Computed values

C4H3ON in P-1 by r²SCAN+rVV10 → density 1.72 g/cc, energy above the convex hull of competing phases 185 meV/atom, cohesive energy (E_coh) 5.32 eV atom⁻¹
Ti4Re3Al in Im-3m by r²SCAN → density 10.66 g/cc, cohesive energy (E_coh) 6.10 eV atom⁻¹, electronic density of states at the Fermi level N(EF) 0.98 per eV per atom